Computed values

Calculations on MgTm5CaS8 (space group #36) with r2SCAN (remark: 4f moments left out) yield a net moment of 0.00 μB/atom.
Calculations on zinc cobaltite (space group #160) with r2SCAN (remark: the magnetic order is undecided) yield a net moment of 0.29 μB/atom.
Calculations on Cu3Ge15O26 (space group #6) with PBEsol yield a net moment of 0.00 μB/atom.
Calculations on AuRb2H (space group #225) with r2SCAN yield a net moment of 0.00 μB/atom.
With r²SCAN+rVV10, we obtain for MgBa3Te2S3 (space group #189) a net moment of 0.00 μB/atom.
Calculations on Nb2Ti6CN7 (space group #166) with r2SCAN yield a net moment of 0.00 μB/atom.
With r2SCAN, we obtain for TiKSb (space group #129) (remark: the magnetic order is undecided) a net moment of 0.67 μB/atom.
Calculations on TaFe7O12 (space group #9) with r2SCAN yield a net moment of 0.00 μB/atom.
With r2SCAN, we obtain for La5Ru4As4O6 (space group I4/mmm) a net moment of 0.00 μB/atom.
With HSE06+D3, we obtain for B2S3 (space group Cmc21) a net moment of 0.00 μB/atom.
Calculations on TaTiTe4 (space group #10) with r²SCAN+D4 yield a net moment of 0.00 μB/atom.
With r²SCAN+U, we obtain for bismuth nickelate (space group #62) a net moment of 0.00 μB/atom.
Calculations on alpha-MnTe (space group P63/mmc) with r2SCAN yield a net moment of 0.00 μB/atom.
With r²SCAN+rVV10, we obtain for Bi2La3Te3 (space group #139) a net moment of 0.00 μB/atom.
Calculations on Mg4Ga2SiB2 (space group P-6m2) with r2SCAN yield a net moment of 0.00 μB/atom.
Calculations on Sn2TlAsTe2 (space group #164) with r²SCAN+rVV10 yield a net moment of 0.00 μB/atom.